Computed values

Ti3Ga5 (Pmmm), Mn substituting for Ti (next to 8 Ga and 4 Ti), 1 in 12 by DFT (r2SCAN) → D(E) averaged from about 0.4 eV below to about 0.4 eV above EF 0.467 states/eV per atom, electron spin polarization in an energy window around EF 3.25 %, total spin moment per cell 2.404 Bohr magnetons, largest local magnetic moment (spin contribution) 3.620 Bohr magnetons
TaS2 (tantalum disulphide) (#166), Rh replacing Ta (RhTa), site fraction 1/8 by DFT-LDA → D(E) averaged from about 0.4 eV below to about 0.4 eV above EF 0.450 states/eV per atom
ZrTi4NbN6 (P2/m), neutral Ti vacancy (site 2 of 2), 24-atom cell by MS1 → D(E) averaged from about 0.4 eV below to about 0.4 eV above EF 0.340 states/eV per atom
Zr3NiSi3 (#12), Ge replacing Si (GeSi) (next to 1 Ni, 1 Si and 7 Zr), x_Ge = 16.7% by r²SCAN+rVV10 → D(E) averaged from about 0.4 eV below to about 0.4 eV above EF 0.467 states/eV per atom